DFT results

amorphous In-Ga-Zn oxide (In:Ga:Zn = 2:1:3), O atom (bonded to 1 Ga and 4 Zn at 1.85 to 2.41 Å), defect-free, quenched sample 4 / LAK on r2SCAN geometries (remark: such values missed their lab check; a learned potential made the glass) / quadrupole coupling C_Q of ¹⁷O -1.50 MHz
a-Ga-Zn-O (cation ratio Ga:Zn = 5:1), O atom (bonded to 2 Ga and 1 Zn; 2.87 Å from the defect) at an O vacancy (charge +2; the missing O was bonded to 3 Ga; nearest metals Ga at 2.0 Å, Ga at 2.2 Å, Ga at 2.2 Å, Ga at 3.1 Å and Ga at 3.6 Å) / LAK on r2SCAN geometries (remark: such values missed their lab check; a learned potential made the glass) / quadrupole coupling C_Q of ¹⁷O 4.70 MHz
amorphous Ga-Zn oxide (Ga:Zn = 1:2), O atom (bonded to 1 Ga and 3 Zn; 3.75 Å from the defect) at interstitial H (charge -1; as a hydroxyl; nearest metals Zn at 2.5 Å, Zn at 2.6 Å, Ga at 2.7 Å, Zn at 2.7 Å and Ga at 2.7 Å) / LAK on r2SCAN geometries (remark: such values missed their lab check; a learned potential made the glass; metals trap two of the electrons, and in HSE06 such forms are almost never as stable as charge +1; includes a lasting rearrangement of the glass) / quadrupole coupling C_Q of ¹⁷O 1.00 MHz
a-In-Zn-O (cation ratio In:Zn = 2:1), O atom (bonded to 4 In; 2.76 Å from the defect) (the lower in coupling of 2 such) at an O vacancy (charge +2; the missing O was bonded to 4 In; nearest metals In at 2.3 Å, In at 2.4 Å, In at 2.5 Å, In at 2.8 Å and Zn at 3.4 Å) / r²SCAN (remark: such values missed their lab check; a learned potential made the glass) / quadrupole coupling C_Q of ¹⁷O -2.18 MHz / field-gradient asymmetry η 0.54
a-In-Ga-O (cation ratio In:Ga = 1:5), O atom (neighbours Ga at 1.86 Å (which has 4 O), Ga at 1.93 Å (5 O), In at 2.06 Å (5 O); 3.76 Å from the defect) at an O vacancy (charge 0; the missing O was bonded to 3 Ga; nearest metals Ga at 1.5 Å, Ga at 1.6 Å, Ga at 2.3 Å, In at 3.5 Å and Ga at 3.7 Å) / r²SCAN (remark: such values missed their lab check; a learned potential made the glass) / quadrupole coupling C_Q of ¹⁷O 5.07 MHz / field-gradient asymmetry η 0.18
a-Ga-Zn-O (cation ratio Ga:Zn = 2:1), O atom (bonded to 3 Ga; 3.49 Å from the defect) at interstitial H (charge +1; as a hydroxyl; nearest metals Zn at 2.4 Å, Ga at 2.4 Å, Ga at 2.5 Å, Zn at 2.6 Å and Ga at 2.7 Å) / r²SCAN (remark: such values missed their lab check; a learned potential made the glass) / quadrupole coupling C_Q of ¹⁷O 3.58 MHz / field-gradient asymmetry η 0.01
amorphous In-Ga-Zn oxide (In:Ga:Zn = 1:4:1), O atom (bonded to 3 Ga at 1.86 to 1.99 Å), defect-free, quenched sample 5 / LAK on r2SCAN geometries (remark: such values missed their lab check; a learned potential made the glass) / quadrupole coupling C_Q of ¹⁷O 5.13 MHz
a-Ga-Zn-O (cation ratio Ga:Zn = 1:1), O atom (bonded to 2 Ga and 1 Zn; 4.00 Å from the defect) at an O vacancy holding two H (charge +2; as one H on metal and a hydroxyl; the missing O was bonded to 2 Ga and 1 Zn; nearest metals Ga at 1.8 Å, Zn at 2.2 Å, Ga at 2.9 Å, Zn at 3.1 Å and Ga at 3.2 Å) / r²SCAN (remark: such values missed their lab check; a learned potential made the glass) / quadrupole coupling C_Q of ¹⁷O 4.65 MHz / field-gradient asymmetry η 0.86
amorphous In-Ga oxide (In:Ga = 1:2), O atom (bonded to 2 In and 1 Ga at 1.92 to 2.15 Å), defect-free, quenched sample 7 / LAK on r2SCAN geometries (remark: such values missed their lab check; a learned potential made the glass) / quadrupole coupling C_Q of ¹⁷O 3.94 MHz
a-In-Zn-O (cation ratio In:Zn = 5:1), O atom (bonded to 2 In and 2 Zn at 2.01 to 2.27 Å), defect-free quenched configuration #5 / LAK on r2SCAN geometries (remark: such values missed their lab check; a learned potential made the glass) / quadrupole coupling C_Q of ¹⁷O 3.46 MHz